The Ni-H pair (Ni on Cu's site and interstitial H) in Cu [Fm-3m] (108-site supercell, 1.55 Å apart, sharing 3 host neighbours, H beside 3 Cu) was studied in r²SCAN, where its minimum H-Cu distance equals 1.66 Å.